DFT results

formula & system & method & remark & log10 of the net rate per site in s⁻¹, ignoring competing reactions (150 °C) & log10 of the net rate per site in s⁻¹, ignoring competing reactions (250 °C) & log10 of the net rate per site in s⁻¹, ignoring competing reactions (350 °C) & log10 of the net rate per site in s⁻¹, ignoring competing reactions (450 °C) \\
\hline
bare Mo(110) & reaction MoOCl4 → MoOCl3* + Cl*, 1.12 nm² cell, gas at 10 Pa & transition-state theory on rev-vdW-DF2//r2SCAN+rVV10 & this method missed its lab check on sticking probabilities; a lower, reacted state exists; an upper limit; no saddle was found & 4.2 & 4.2 & 4.1 & 4.1 \\
ZnO(0001) (wurtzite, hydroxylated, bridging OH 5.6/nm²) & reaction O-H* + Hf(NMe2)4 → O-Hf(NMe2)3* + HNMe2 (Hf(NMe2)4 = tetrakis(dimethylamido)hafnium), A = 1.08 nm², P = 10 Pa & transition-state theory on HSE06-D3(BJ)//r2SCAN+rVV10 & r2SCAN+rVV10 missed its lab check on sticking probabilities; crowded by its periodic images; includes a rearrangement of the surface; the polar slab has an unscreened field & 4.1 & 4.1 & 4.0 & 4.0 \\